Computed values

According to PBE, neutral interstitial oxygen in tungsten mononitride (space group P63mc) (36-site supercell) has a largest shift of a host atom of 1.697 Å. According to r²SCAN, neutral interstitial boron in cubic Laves phase Zn2Hf (24-site supercell) has a largest shift of a host atom of 0.526 Å.